According to transition-state theory on ωB97M-V//r2SCAN+rVV10, the reaction MoF5* + H2 → MoHF4* + HF on model SiOCH surface (methylated a-SiO₂, 2.8 Si-CH₃ and 1.4 OH per nm²) bearing O-MoF₅* formed from O-H* and MoF₆ with release of HF (10 Pa gas pressure, 1.45 nm² cell) (remark: not checked against measurements; one patch of a glass that a learned potential made; the slab may have a lower form) has a log10(net TOF / s⁻¹) at 150 °C, without competing reactions of -17.1, a log10(net TOF / s⁻¹) at 250 °C, without competing reactions of -13.4, a log10(net TOF / s⁻¹) at 350 °C, without competing reactions of -10.9 and a log10(net TOF / s⁻¹) at 450 °C, without competing reactions of -9.1.